| Formula | Space group | System | Method | Remark | Result | experiment |
|---|---|---|---|---|---|---|
| Np2C3 | I-43d | - | r2SCAN | - | net magnetic moment 0.0 μB per atom | saturation moment per atom = 0.32 μB (Pu2C3 type) |
| tetragonal CaCu2O4 | I4_1/a, #88 | - | r2SCAN | - | bulk modulus 132 GPa | - |
| orthorhombic La2GaP | Cmcm, #63 | - | HSE06 | - | free path beyond which half of the heat is carried at 300 K by the Boltzmann equation in HSE06 29.6 nm; share of the heat-carrying phonons' scattering that is by four-phonon collisions at 300 K by the Boltzmann equation in HSE06 8.4 % | - |
| tetragonal Zn2GeSiP4 | I-4, #82 | - | r2SCANh | - | calculated band gap 1.9 eV | - |
| orthorhombic SrCa2WN4 | Pbca, #61 | - | r2SCAN | - | formation energy -1.3 eV per atom | - |
| monoclinic Cs2Tb6N2Te7 | C2/m, #12 | - | r2SCAN+rVV10 | - | volume 33 Å³ per atom | - |
| tetragonal In2BiAs | I-42d, #122 | temperature: 300 | Boltzmann equation in PBEsol | - | mean width of the phonons, as a share of their frequency, at 300 K by the Boltzmann equation in PBEsol 1.71 %; share of the lattice thermal conductivity that is tunnelling between modes at 300 K by the Boltzmann equation in PBEsol 2.05 % | - |
| monoclinic Tm2Te4O11 | C2/c, #15 | - | DD-RSH-CAM | 4f levels left out | calculated excess of the least direct gap over the band gap by DD-RSH-CAM 0.07 eV | - |
| TlIn5S6 | P21/m | - | r2SCAN+rVV10 | - | density 5.36 g/cm³; energy above competing phases 0 meV/atom; cohesive energy 3.55 eV/atom | - |
| hexagonal V2SiC | P6_3/mmc, #194 | - | r2SCAN | - | phonon-limited resistivity at 300 K along the best direction in r2SCAN, with any correction for spin-orbit coupling 21.59 μΩ cm | - |
| Ba2MgWO6 | Fm-3m | - | a learned potential, quasi-harmonic to first order, on a structure that the potential relaxed and DFT didn't | - | mean linear thermal expansion at 300 K by a learned potential 9.9 10⁻⁶/K; mean linear thermal expansion from 300 to 1000 K by a learned potential 11.2 10⁻⁶/K; mean Grüneisen parameter at 300 K by a learned potential 1.64; thermal pressure coefficient at 300 K by a learned potential 4.09 MPa/K; thermal expansion along a at 300 K by a learned potential 9.9 10⁻⁶/K; thermal expansion along b at 300 K by a learned potential 9.9 10⁻⁶/K | linear thermal expansion coefficient = 12 10⁻⁶/K (cubic perovskite, 298 to 1473 K) |
| Ca2Pd3Al | R-3m | - | r2SCAN | - | root-mean-square Fermi velocity 5.93 10⁵ m/s; plasma frequency along a 3.85 eV; plasma frequency along b 3.85 eV; plasma frequency along c 5.42 eV | - |
| monoclinic Al2Te4O11 | P2_1/c, #14 | - | a fit to the RPA's screening (on r2SCAN's bands) | - | inverse range of the screening 1.33 Å⁻¹ | - |
| (100)-oriented rutile PbO2 surface | - | - | r2SCAN | - | surface energy 0.9 J/m² | - |
| BaAgO2 | P4/mmm | - | PBEsol | - | density 7.07 g/cm³; energy above competing phases 3 meV/atom; states at Fermi level 0.15 per eV per atom | - |
| InV2O5 | Cmcm | - | r2SCAN, for the best-conducting or the mean polarisation | above a zero of ε1 at 1.02 eV that is too damped to count | energy of the lowest plasmon for the best-conducting or the mean polarisation 1.64 eV | - |
| wurtzite-stannite Cu2ZnGeS4 | - | - | r2SCAN | - | net magnetic moment 0.0 μB per atom | - |
| orthorhombic Ca7SnN6 | Ibam, #72 | - | HSE06 with spin-orbit coupling where it matters, averaged at 300 K, over all directions | - | mean hole mass in HSE06 3.15 mₑ | - |
| ZrMo3N4 | Pm-3m | - | r2SCAN | - | net magnetic moment 0.1 μB per atom | - |
| HgCd4Te5 | R3m | temperature: 300, mass of: Hg, mass: 65.4 | Boltzmann equation in r2SCAN+rVV10, with Hg's mass set to 65.4 | - | mean lattice thermal conductivity at 300 K by the Boltzmann equation in r2SCAN, with one element's mass changed 2.17 W/(m K); lattice thermal conductivity in its best direction at 300 K by the Boltzmann equation in r2SCAN, with one element's mass changed 2.28 W/(m K); lattice thermal conductivity in its worst direction at 300 K by the Boltzmann equation in r2SCAN, with one element's mass changed 1.97 W/(m K); ratio of the best direction's lattice thermal conductivity to the worst's at 300 K by the Boltzmann equation in r2SCAN, with one element's mass changed 1.16; mean lattice thermal conductivity with one isotope of each element at 300 K by the Boltzmann equation in r2SCAN, with one element's mass changed 2.19 W/(m K); mean width of the phonons, as a share of their frequency, at 300 K by the Boltzmann equation in r2SCAN, with one element's mass changed 4.13 % | - |
| FePSe | P21/c | - | HSE06, with r2SCAN's spin-orbit correction | - | calculated band gap in the photodiode 0.94 eV | - |
| orthorhombic Ca2ZnSi3 | Fmmm, #69 | - | r2SCAN | - | root-mean-square Fermi velocity 5.68 10⁵ m/s; plasma frequency along a 4.31 eV; plasma frequency along b 2.36 eV; plasma frequency along c 3.91 eV | - |
| La2SnSe | I41/amd | - | r2SCAN | - | volume 32 Å³ per atom | - |
| monoclinic InGa2As3 | Cc, #9 | - | Boltzmann equation in r2SCAN+rVV10 | - | share of the lattice thermal conductivity that is tunnelling between modes at 300 K by the Boltzmann equation in r2SCAN 0.91 %; ratio of the best direction's lattice thermal conductivity to the worst's at 300 K by the Boltzmann equation in r2SCAN 1.12; lattice thermal conductivity in its worst direction at 300 K by the Boltzmann equation in r2SCAN 16.05 W/(m K); mean width of the phonons, as a share of their frequency, at 300 K by the Boltzmann equation in r2SCAN 0.71 %; mean lattice thermal conductivity in r2SCAN with dispersion forces at 300 K 16.9 W/(m K) | - |